When the reaction Hf(tfac)3* + F* → Hf vacancy + HfF(tfac)3(g) (tfac = trifluoroacetylacetonate) at a top Hf atom (originally bonded to 6 F; already out on the surface, 6.3 Å from its lattice site) on fluorinated monoclinic HfO<sub>2</sub>(-111) surface at a F coverage of 18.3 nm⁻² (in a rebuilt form of the surface, 1.31 nm² cell) is calculated with ωB97M-V//r²SCAN+rVV10 (remark: not checked against measurements; a state may be metastable; crowded by its periodic images; the surface has many rebuilt forms, and lower ones may exist; the surface is metastable, as it has a lower form), the desorption energy (E<sub>des</sub>) of the etch product is 3.49 eV.
When the reaction Al(CH3COO)3* → Al(CH3COO)3(g) at the added Al atom (originally bonded to 5 F) on α-AlF<sub>3</sub>(01-12) with one extra AlF<sub>3</sub> formula unit (1.92 nm² cell) is calculated with RPBE//r²SCAN+rVV10 (remark: not checked against measurements; a state is an ion pair, not a neutral adsorbed molecule; a state may be metastable), the desorption energy (E<sub>des</sub>) of the etch product is 1.77 eV.
We ran rev-vdW-DF2//r²SCAN+rVV10 on the reaction Hf(NMe2)2* + 2 F* → HfF2(NMe2)2(g) at the added Hf atom (originally bonded to 6 F) on HfF4(100) with one added HfF4 unit (1.52 nm² cell) (remark: not checked against measurements) and found that its desorption energy (E<sub>des</sub>) of the etch product is 1.71 eV.
When the reaction Y(CH3)3* → Y(CH3)3(g) at the added Y atom (originally bonded to 6 F) on YF<sub>3</sub>(010) with an extra YF<sub>3</sub> formula unit (1.66 nm² cell) is calculated with ωB97M-V//r²SCAN+rVV10 (remark: not checked against measurements), the desorption energy (E<sub>des</sub>) of the etch product is 2.67 eV.
When the reaction Zn(tfac)* + F* → Zn vacancy + ZnF(tfac)(g) (tfac = trifluoroacetylacetonate) at a top Zn atom (originally bonded to 5 F) on ZnF<sub>2</sub> (110) surface (1.65 nm² cell) is calculated with HSE06-D3(BJ)//r²SCAN+rVV10 (remark: not checked against measurements), the desorption energy (E<sub>des</sub>) of the etch product is 3.46 eV.
When the reaction Ga(PMe3)* + 3 F* → Ga vacancy + GaF3(PMe3)(g) at a top Ga atom (originally bonded to 5 F) on amorphous-phase GaF<sub>3</sub> (1.39 nm² cell) is calculated with RPBE//r²SCAN+rVV10 (remark: not checked against measurements; a state may be metastable; one site of one small amorphous model), the desorption energy (E<sub>des</sub>) of the etch product is 1.35 eV.
We ran RPBE//r²SCAN+rVV10 on the reaction Sc(N2H4)* + 3 F* → Sc vacancy + ScF3(N2H4)(g) at a top Sc atom (originally bonded to 5 F) on ScF3(100) at its fivefold site (1.62 nm² cell) (remark: not checked against measurements; includes a rearrangement of the surface; the vacancy's form may be peculiar to r2SCAN+rVV10) and found that its desorption energy (E<sub>des</sub>) of the etch product is 4.55 eV.